Crystal	Symmetry	Case	Method	Remark	M_tot per cell [Bohr magnetons]	Largest single-site spin moment (m_max) [Bohr magnetons]
Ga3AlP2Sb2	C2, monoclinic	neutral gallium-on-antimony antisite, 32-atom host supercell	DFT-r2SCAN	doubtful: the moment doesn't fit the electron count, so bands are partly filled on this k-mesh	1.222	0.183